{"formula": "rhombohedral NiAuCd₂", "sg": "No. 160", "xc": "PET-OMat-S (machine-learned potential)", "elastic constant C44 [GPa]": 18.00, "Poisson's ratio (Hill average)": 0.396, "longitudinal speed of sound in a polycrystal [km/s]": 3.106, "transverse speed of sound in a polycrystal [km/s]": 1.287, "elastic Debye temperature [K]": 165.8}
{"formula": "tetragonal Cu₂TlGaSe₄", "sg": "No. 121", "xc": "DFT (PBEsol)", "elastic constant C44 [GPa]": 33.10, "Poisson's ratio (Hill average)": 0.337, "longitudinal speed of sound in a polycrystal [km/s]": 3.821, "transverse speed of sound in a polycrystal [km/s]": 1.895, "elastic Debye temperature [K]": 221.9}
{"formula": "GaAl6BN8", "sg": "P-4m2", "xc": "PET-OMat-S (machine-learned potential)", "elastic constant C44 [GPa]": 178.7, "Poisson's ratio (Hill average)": 0.229, "Vickers hardness (empirical estimate) [GPa]": 19.98, "longitudinal speed of sound in a polycrystal [km/s]": 10.18, "transverse speed of sound in a polycrystal [km/s]": 6.038, "elastic Debye temperature [K]": 920.0}
{"formula": "tetragonal SrScAg₅", "sg": "No. 119", "xc": "PET-OMat-S (machine-learned potential)", "elastic constant C44 [GPa]": 15.11, "Poisson's ratio (Hill average)": 0.342, "longitudinal speed of sound in a polycrystal [km/s]": 3.454, "transverse speed of sound in a polycrystal [km/s]": 1.692, "elastic Debye temperature [K]": 202.3}
{"formula": "CuSnAsSb", "sg": "R3m", "xc": "SevenNet-l3i5 (machine-learned potential)", "elastic constant C44 [GPa]": 8.23, "Poisson's ratio (Hill average)": 0.387, "longitudinal speed of sound in a polycrystal [km/s]": 3.450, "transverse speed of sound in a polycrystal [km/s]": 1.479, "elastic Debye temperature [K]": 165.6}
{"formula": "L12 NbAl₃", "xc": "DFT (PBEsol)", "elastic constant C44 [GPa]": 99.40, "Poisson's ratio (Hill average)": 0.274, "longitudinal speed of sound in a polycrystal [km/s]": 6.933, "transverse speed of sound in a polycrystal [km/s]": 3.870, "elastic Debye temperature [K]": 513.5}
{"formula": "tetragonal V₂Ru₃", "sg": "No. 139", "xc": "PET-OMat-S (machine-learned potential)", "elastic constant C44 [GPa]": 78.86, "Poisson's ratio (Hill average)": 0.327, "longitudinal speed of sound in a polycrystal [km/s]": 6.011, "transverse speed of sound in a polycrystal [km/s]": 3.046, "elastic Debye temperature [K]": 423.3}
{"formula": "CsK2P", "sg": "Fm-3m", "xc": "PBEsol+D3(BJ)-ATM", "elastic constant C44 [GPa]": 15.71, "Poisson's ratio (Hill average)": 0.256, "longitudinal speed of sound in a polycrystal [km/s]": 3.345, "transverse speed of sound in a polycrystal [km/s]": 1.915, "elastic Debye temperature [K]": 203.6}
{"formula": "tetragonal Pt₄Pd₆LiAu", "sg": "No. 139", "xc": "MACE-MPA-0 (machine-learned potential)", "elastic constant C44 [GPa]": 70.95, "Poisson's ratio (Hill average)": 0.348, "longitudinal speed of sound in a polycrystal [km/s]": 4.000, "transverse speed of sound in a polycrystal [km/s]": 1.929, "elastic Debye temperature [K]": 259.0}
{"formula": "rhombohedral Ta₂NbWO₆", "sg": "No. 146", "xc": "PET-MAD-S 1.6 (machine-learned potential)", "elastic constant C44 [GPa]": 132.7, "highest zone-centre vibration of the computed cell [cm⁻¹]": 583.1, "Poisson's ratio (Hill average)": 0.317, "longitudinal speed of sound in a polycrystal [km/s]": 5.863, "transverse speed of sound in a polycrystal [km/s]": 3.035, "elastic Debye temperature [K]": 450.2}
{"formula": "tetragonal ReAlGe", "sg": "No. 129", "xc": "PET-OMAD-S (machine-learned potential)", "elastic constant C44 [GPa]": 148.2, "Poisson's ratio (Hill average)": 0.212, "longitudinal speed of sound in a polycrystal [km/s]": 5.775, "transverse speed of sound in a polycrystal [km/s]": 3.490, "elastic Debye temperature [K]": 473.7}
{"formula": "trigonal BaLaPt₂Zn₂", "sg": "No. 164", "xc": "HSE06 hybrid DFT", "elastic constant C44 [GPa]": 16.21, "Poisson's ratio (Hill average)": 0.403, "longitudinal speed of sound in a polycrystal [km/s]": 3.009, "transverse speed of sound in a polycrystal [km/s]": 1.213, "elastic Debye temperature [K]": 140.6}
{"formula": "cubic Ca₂Ru", "sg": "No. 225", "xc": "r2SCAN meta-GGA", "elastic constant C44 [GPa]": 10.13, "Poisson's ratio (Hill average)": 0.314, "longitudinal speed of sound in a polycrystal [km/s]": 4.125, "transverse speed of sound in a polycrystal [km/s]": 2.149, "elastic Debye temperature [K]": 239.4}
{"formula": "tetragonal Cs₂AlCl₅", "sg": "No. 123", "xc": "PET-MAD-S 1.6 (machine-learned potential)", "elastic constant C44 [GPa]": 10.04, "Poisson's ratio (Hill average)": 0.232, "longitudinal speed of sound in a polycrystal [km/s]": 2.894, "transverse speed of sound in a polycrystal [km/s]": 1.709, "elastic Debye temperature [K]": 174.5}
{"formula": "tetragonal Ni₅GeSn", "sg": "No. 123", "xc": "PET-OMat-S (machine-learned potential)", "elastic constant C44 [GPa]": 80.40, "Poisson's ratio (Hill average)": 0.329, "longitudinal speed of sound in a polycrystal [km/s]": 5.131, "transverse speed of sound in a polycrystal [km/s]": 2.589, "elastic Debye temperature [K]": 364.4}
{"formula": "Pt2Cu2Al", "sg": "I4/mmm", "xc": "PET-OMat-S (machine-learned potential)", "elastic constant C44 [GPa]": 89.46, "Poisson's ratio (Hill average)": 0.341, "longitudinal speed of sound in a polycrystal [km/s]": 4.388, "transverse speed of sound in a polycrystal [km/s]": 2.153, "elastic Debye temperature [K]": 300.8}